| formula | symmetry | functional | remark | ΔE_mix vs. C222 Ti₂SnO₆ and C222 Ti₂GeO₆ [meV/atom] |
|---|---|---|---|---|
| orthorhombic SnTi₄GeO₁₂ | C222, orthorhombic | AM05 | doubtful: the cell and its end members may not have kept one structure | 2.392 |